DFT results

HSE run on Si_C defect near the SiO2/4H-SiC(11-20) interface after nitridation of the SiO2, on the 4H-SiC side, 5.3 Å from interface 2, site with 4 Si nearest neighbors (remark: one site in one model; one charge is only metastable; this method missed its lab check) finished: +2/+1 trap level above the valence band edge of 4H-SiC = -0.21 eV, +2/+1 defect level measured down from the conduction-band bottom of 4H-SiC = 3.35 eV, defect level (+2/+1) above EV of a-SiO2 = 2.38 eV, trap depth below the conduction band of amorphous SiO2, +2/+1 transition = 5.09 eV